First-principles data

Formula	Symmetry	Method	Mean distance from Ag to its 12 nearest neighbours [Å]
Zr<sub>4</sub>AgZn	#65	DFT-PBE	3.078
Ag<sub>4</sub>CuMg<sub>3</sub>	#21	DFT-PBEsol	2.870